DFT results

When Y6Au2Zn [Immm] is calculated with r2SCAN, the reflectance (450 nm) is 51 %, the reflectance (550 nm) is 55 %, the reflectance (633 nm) is 59 % and the reflectance (650 nm) is 59 %.
We ran r2SCAN on Ta2Ru3Zn [P4/mmm, no. 123] and found that its reflectance (450 nm) is 54 %, its reflectance (550 nm) is 55 %, its reflectance (633 nm) is 56 % and its reflectance (650 nm) is 56 %.
We ran r2SCAN on Zr2VRu5B2 [P4/mbm, no. 127] and found that its reflectance (450 nm) is 58 %, its reflectance (550 nm) is 56 %, its reflectance (633 nm) is 58 % and its reflectance (650 nm) is 58 %.
When Sc6Au5In [Immm, no. 71] is calculated with r2SCAN, the reflectance (450 nm) is 37 %, the reflectance (550 nm) is 34 %, the reflectance (633 nm) is 42 % and the reflectance (650 nm) is 43 %.
We ran r2SCAN on Au2MnIn [Fm-3m] and found that its reflectance (450 nm) is 59 %, its reflectance (550 nm) is 61 %, its reflectance (633 nm) is 66 % and its reflectance (650 nm) is 67 %.
When Y2CuAuAl6 [P4mm, no. 99] is calculated with r2SCAN, the reflectance (450 nm) is 56 %, the reflectance (550 nm) is 58 %, the reflectance (633 nm) is 59 % and the reflectance (650 nm) is 59 %.
When Mo4P3 [Pnma] is calculated with r2SCAN, the reflectance (450 nm) is 53 %, the reflectance (550 nm) is 53 %, the reflectance (633 nm) is 55 % and the reflectance (650 nm) is 55 %.
When EuCuSb [P63/mmc] is calculated with r2SCAN, the reflectance (450 nm) is 46 %, the reflectance (550 nm) is 52 %, the reflectance (633 nm) is 46 % and the reflectance (650 nm) is 45 %.
We ran r2SCAN on ordered Mg0.2Zn0.8Ni [P4/mmm, no. 123] and found that its reflectance (450 nm) is 42 %, its reflectance (550 nm) is 57 %, its reflectance (633 nm) is 62 % and its reflectance (650 nm) is 63 %.
When SrCoSn3 [I4mm, no. 107] is calculated with r2SCAN, the reflectance (450 nm) is 49 %, the reflectance (550 nm) is 53 %, the reflectance (633 nm) is 60 % and the reflectance (650 nm) is 60 %.
We ran r2SCAN on Ti3Pd3GeSi2 [P-62m] and found that its reflectance (450 nm) is 48 %, its reflectance (550 nm) is 51 %, its reflectance (633 nm) is 55 % and its reflectance (650 nm) is 56 %.
When Ti4Ni2As3 [Amm2, no. 38] is calculated with r2SCAN, the reflectance (450 nm) is 48 %, the reflectance (550 nm) is 49 %, the reflectance (633 nm) is 50 % and the reflectance (650 nm) is 51 %.
When YCu2In [Pmma] is calculated with r2SCAN, the reflectance (450 nm) is 53 %, the reflectance (550 nm) is 52 %, the reflectance (633 nm) is 57 % and the reflectance (650 nm) is 58 %.
We ran r2SCAN on Ho2AlSi2 [Immm, no. 71] and found that its reflectance (450 nm) is 49 %, its reflectance (550 nm) is 50 %, its reflectance (633 nm) is 51 % and its reflectance (650 nm) is 51 %.
When Y2Ni2Sn [P4/mbm, no. 127] is calculated with r2SCAN, the reflectance (450 nm) is 54 %, the reflectance (550 nm) is 51 %, the reflectance (633 nm) is 57 % and the reflectance (650 nm) is 58 %.
We ran r2SCAN on Hf2Mn3Ni [R-3m, no. 166] and found that its reflectance (450 nm) is 53 %, its reflectance (550 nm) is 58 %, its reflectance (633 nm) is 58 % and its reflectance (650 nm) is 58 %.
When BaSrRhCu [R3m] is calculated with r²SCAN+rVV10, the reflectance (450 nm) is 49 %, the reflectance (550 nm) is 45 %, the reflectance (633 nm) is 45 % and the reflectance (650 nm) is 44 %.
We ran r2SCAN on Ba2Pt6SiSb [C2/m, no. 12] and found that its reflectance (450 nm) is 52 %, its reflectance (550 nm) is 54 %, its reflectance (633 nm) is 54 % and its reflectance (650 nm) is 54 %.
When MnFe3Co4 [Im-3m, no. 229] is calculated with r2SCAN, the reflectance (450 nm) is 53 %, the reflectance (550 nm) is 52 %, the reflectance (633 nm) is 56 % and the reflectance (650 nm) is 56 %.
When La2Ir4GaSb3 [P-4m2] is calculated with r2SCAN, the reflectance (450 nm) is 43 %, the reflectance (550 nm) is 42 %, the reflectance (633 nm) is 44 % and the reflectance (650 nm) is 45 %.
When RaTl3 [P63/mmc] is calculated with r2SCAN, the reflectance (450 nm) is 63 %, the reflectance (550 nm) is 65 %, the reflectance (633 nm) is 62 % and the reflectance (650 nm) is 62 %.
When VCoSb [F-43m, no. 216] is calculated with r2SCAN, the reflectance (450 nm) is 51 %, the reflectance (550 nm) is 47 %, the reflectance (633 nm) is 48 % and the reflectance (650 nm) is 48 %.
We ran r2SCAN on HfPd5P [P4/mmm, no. 123] and found that its reflectance (450 nm) is 50 %, its reflectance (550 nm) is 59 %, its reflectance (633 nm) is 56 % and its reflectance (650 nm) is 56 %.
We ran r2SCAN on Ba2Pd4AgIn3 [P-4m2, no. 115] and found that its reflectance (450 nm) is 42 %, its reflectance (550 nm) is 57 %, its reflectance (633 nm) is 65 % and its reflectance (650 nm) is 64 %.
When BaMgGe [P4/nmm, no. 129] is calculated with r2SCAN, the reflectance (450 nm) is 46 %, the reflectance (550 nm) is 51 %, the reflectance (633 nm) is 50 % and the reflectance (650 nm) is 50 %.
We ran r2SCAN on Sc3TiPt4 [I4/mmm, no. 139] and found that its reflectance (450 nm) is 20 %, its reflectance (550 nm) is 55 %, its reflectance (633 nm) is 68 % and its reflectance (650 nm) is 67 %.
We ran r2SCAN on Ti3Fe2Cu [P4/mmm, no. 123] and found that its reflectance (450 nm) is 47 %, its reflectance (550 nm) is 48 %, its reflectance (633 nm) is 52 % and its reflectance (650 nm) is 53 %.
We ran r2SCAN on La2NiGe3 [Pmm2, no. 25] and found that its reflectance (450 nm) is 46 %, its reflectance (550 nm) is 47 %, its reflectance (633 nm) is 50 % and its reflectance (650 nm) is 51 %.
When Ta2Ni7 [C2/m, no. 12] is calculated with r2SCAN, the reflectance (450 nm) is 60 %, the reflectance (550 nm) is 57 %, the reflectance (633 nm) is 62 % and the reflectance (650 nm) is 63 %.
When La2Pd3Zn4Al [P-4m2, no. 115] is calculated with r2SCAN, the reflectance (450 nm) is 53 %, the reflectance (550 nm) is 58 %, the reflectance (633 nm) is 64 % and the reflectance (650 nm) is 66 %.
We ran r2SCAN on YRhSn [Pnma, no. 62] and found that its reflectance (450 nm) is 48 %, its reflectance (550 nm) is 47 %, its reflectance (633 nm) is 41 % and its reflectance (650 nm) is 40 %.
When LaY4 [I4/m, no. 87] is calculated with r2SCAN, the reflectance (450 nm) is 54 %, the reflectance (550 nm) is 58 %, the reflectance (633 nm) is 58 % and the reflectance (650 nm) is 59 %.